DFT results

Q: What does GLLB-SC give for cotunnite HfO2 (Pnma) (-1.5% biaxial strain in the (001) plane)?
A: The directional harmonic mean hole mass ⟨1/m_h*⟩⁻¹ is 1.044 m_0.